Task: estimate the DFT-HSE06 result for interstitial Li in rhombohedral Bi2Se3 (space group R-3m) (remark: a lower state may be missing; this method missed its lab check).
Answer: most positive stable charge state 1 e and lowest stable defect charge state 0.00 e

Q: What does DFT-r2SCAN give for an O atom (bonded to 2 In and 1 Zn; to 3 In and 1 Zn without the defect; 1.62 Å from the defect) at an O vacancy holding two H (charge +2; as one H on metal and a hydroxyl; the missing O was bonded to 2 In and 2 Zn; nearest metals Zn at 1.9 Å, In at 2.1 Å, Zn at 2.6 Å, In at 3.0 Å and In at 3.6 Å) in amorphous indium-zinc oxide (1:1 In:Zn) (remark: such values missed their lab check; a learned potential made the glass)?
A: The ¹⁷O NMR quadrupolar coupling parameter C_Q is 2.97 MHz and the η (EFG) is 0.60.